{"formula": "isolated Al(ads) on biaxially strained Cu(110) (ε = −3%, compressive)", "xc": "transition-state theory on PBEsol with r2SCAN+rVV10's prefactor", "remark": "not checked against measurements; the adatom is metastable, as it's lower once it enters or rearranges the surface; the prefactor is assumed, and may be tenfold off", "hop frequency per pathway in the easiest direction at 25 °C [s⁻¹]": 2.3e+10, "hop frequency per pathway in the easiest direction at 100 °C [s⁻¹]": 7.3e+10, "hop frequency per pathway in the easiest direction at 250 °C [s⁻¹]": 2.7e+11}
{"formula": "single Ag adatom on a 1.5% biaxially stretched Ag(111) surface", "xc": "transition-state theory on RPBE with r2SCAN+rVV10's prefactor", "remark": "not checked against measurements; only a scale, as the barrier is under 3 kT", "hop frequency per pathway in the easiest direction at 25 °C [s⁻¹]": 1.5e+11, "hop frequency per pathway in the easiest direction at 100 °C [s⁻¹]": 2.3e+11, "hop frequency per pathway in the easiest direction at 250 °C [s⁻¹]": 3.9e+11, "hop frequency per pathway in the easiest direction at 400 °C [s⁻¹]": 5.1e+11}
{"formula": "a single Fe adatom on Ta(100)", "xc": "transition-state theory on RPBE with r2SCAN+rVV10's prefactor", "remark": "the same calculation in r2SCAN+rVV10 missed its lab check on barriers; functionals disagree on its spin", "hop frequency per pathway in the easiest direction at 25 °C [s⁻¹]": 8.7e-09, "hop frequency per pathway in the easiest direction at 100 °C [s⁻¹]": 0.00013, "hop frequency per pathway in the easiest direction at 250 °C [s⁻¹]": 7.4, "hop frequency per pathway in the easiest direction at 400 °C [s⁻¹]": 3200}
{"formula": "lone Al adatom on biaxially stretched single-layer WS₂ (3% tensile strain)", "xc": "transition-state theory on rev-vdW-DF2 with r2SCAN+rVV10's prefactor", "remark": "the same calculation in r2SCAN+rVV10 missed its lab check on barriers", "hop frequency per pathway in the easiest direction at 25 °C [s⁻¹]": 3.1e+08, "hop frequency per pathway in the easiest direction at 100 °C [s⁻¹]": 2.1e+09, "hop frequency per pathway in the easiest direction at 250 °C [s⁻¹]": 1.9e+10, "hop frequency per pathway in the easiest direction at 400 °C [s⁻¹]": 6.3e+10}
{"formula": "lone indium adatom on bare cubic-phase TaN(100) with a distorted structure", "xc": "transition-state theory on RPBE with rev-vdW-DF2's prefactor", "remark": "the same calculation in r2SCAN+rVV10 missed its lab check on barriers; a soft, vacancy-free slab, unlike the real crystal", "hop frequency per pathway in the easiest direction at 25 °C [s⁻¹]": 5.1e+07, "hop frequency per pathway in the easiest direction at 100 °C [s⁻¹]": 3.8e+08, "hop frequency per pathway in the easiest direction at 250 °C [s⁻¹]": 3.9e+09, "hop frequency per pathway in the easiest direction at 400 °C [s⁻¹]": 1.4e+10}
{"formula": "isolated Mn(ads) on biaxially strained Rh(111) (ε = −3%, compressive)", "xc": "transition-state theory on r2SCAN+rVV10 with PBEsol's prefactor", "remark": "not checked against measurements; the slab's magnetism may be an artefact", "hop frequency per pathway in the easiest direction at 25 °C [s⁻¹]": 5e+10}
{"formula": "individual manganese adatom on the surface of monolayer 1T-ZrS₂", "xc": "transition-state theory on rev-vdW-DF2 with r2SCAN+rVV10's prefactor", "remark": "the same calculation in r2SCAN+rVV10 missed its lab check on barriers; a closer site of lower spin may have been missed", "hop frequency per pathway in the easiest direction at 25 °C [s⁻¹]": 1.1, "hop frequency per pathway in the easiest direction at 100 °C [s⁻¹]": 360, "hop frequency per pathway in the easiest direction at 250 °C [s⁻¹]": 280000, "hop frequency per pathway in the easiest direction at 400 °C [s⁻¹]": 1.1e+07}
{"formula": "Zr/Ti(0001) (single adatom)", "xc": "transition-state theory on PBEsol", "remark": "the same calculation in r2SCAN+rVV10 missed its lab check on barriers; the program warned about an electronic state", "hop frequency per pathway in the easiest direction at 25 °C [s⁻¹]": 2.3e+10}
{"formula": "H/Zr(0001) (single adatom)", "xc": "transition-state theory on r2SCAN+rVV10 with PBEsol's prefactor", "remark": "this method missed its lab check on barriers; the slab's magnetism may be an artefact", "hop frequency per pathway in the easiest direction at 25 °C [s⁻¹]": 1.4e+08, "hop frequency per pathway in the easiest direction at 100 °C [s⁻¹]": 1.5e+09, "hop frequency per pathway in the easiest direction at 250 °C [s⁻¹]": 2.2e+10, "hop frequency per pathway in the easiest direction at 400 °C [s⁻¹]": 1e+11}
{"formula": "lone Bi ad-atom directly on InP(110), with no layer in between", "xc": "transition-state theory on HSE06//r2SCAN+rVV10 with r2SCAN+rVV10's prefactor", "remark": "the same calculation in r2SCAN+rVV10 missed its lab check on barriers", "hop frequency per pathway in the easiest direction at 25 °C [s⁻¹]": 1.9e+06, "hop frequency per pathway in the easiest direction at 100 °C [s⁻¹]": 2.9e+07, "hop frequency per pathway in the easiest direction at 250 °C [s⁻¹]": 6.6e+08, "hop frequency per pathway in the easiest direction at 400 °C [s⁻¹]": 3.7e+09}
{"formula": "lone P adatom on W-terminated WC(0001) with nothing else adsorbed", "xc": "transition-state theory on RPBE with r2SCAN+rVV10's prefactor", "remark": "the same calculation in r2SCAN+rVV10 missed its lab check on barriers", "hop frequency per pathway in the easiest direction at 25 °C [s⁻¹]": 110, "hop frequency per pathway in the easiest direction at 100 °C [s⁻¹]": 14000, "hop frequency per pathway in the easiest direction at 250 °C [s⁻¹]": 3.5e+06, "hop frequency per pathway in the easiest direction at 400 °C [s⁻¹]": 7.6e+07}